DFT results

- amorphous-phase InGaZnO4, O atom (bonded to 2 In and 2 Zn; 3.81 Å from the defect) at interstitial H (charge -1; as a hydroxyl; nearest metals In at 2.5 Å, Ga at 2.6 Å, Ga at 2.7 Å, In at 2.8 Å and Ga at 2.9 Å): r2SCAN (remark: not checked against measurements; a learned potential made the glass; metals trap two of the electrons, and in HSE06 such forms are almost never as stable as charge +1; without the cell's charged background, about 0.2 eV higher per unit of positive charge; with the core hole its sign may differ) initial-state O 1s core-level binding energy shift relative to the O average in the defect-free film -0.13 eV, initial-state O 1s core-level binding energy shift relative to the same atom in the defect-free structure 0.11 eV
- MeSH adsorbed on α-quartz SiO2(0001) with 9.7 geminal silanols per nm², 0.70 intact molecules per nm²: HSE06-D3//r2SCAN+rVV10 (remark: the same calculation in r2SCAN+rVV10 missed its lab check) binding energy to the surface (negative if bound) -0.40 eV
- bare monoclinic HfO2(-111), C atom (bonded to 3 H and In; C-In 2.18 Å) of intact adsorbed InMe3, coverage 0.76 per nm²: PBEsol ΔSCF on r2SCAN+rVV10 geometries (remark: not checked against measurements) C 1s core-level shift relative to C bonded to 3 H and In in gas-phase InMe3 -0.66 eV